Simulation summary

According to r2SCAN+rVV10, tetrakis(dimethylamido)hafnium adsorbed on a full inhibitor layer of hexafluoroacetylacetone (enol) (bound by Hhfac → C5HO2F6* + ½ H2; 2.0 per nm²), less one molecule per cell, on W(110) (clean surface) (1.48 nm² cell) has a nearest-neighbor distance from the molecule's H to surface W of 2.07 Å, an elevation of the precursor's Hf above the highest non-hydrogen atom of the undisturbed layer of 1.1 Å and a net molecular charge in the adsorbed state (Bader partitioning) of 0.18 e.